BEEF-vdW predicts that a neutral W vacancy (next to 4 Ta and 4 W) in intermetallic TaW<sub>2</sub>Mo (Pmmm) (32-atom cell) has a density of states within about 0.4 eV of the Fermi level of 0.591 states/eV per atom. DFT (r2SCAN) predicts that intermetallic WRuCu<sub>2</sub>Al<sub>6</sub> (C2) has a density of states within about 0.4 eV of the Fermi level of 0.441 states/eV per atom.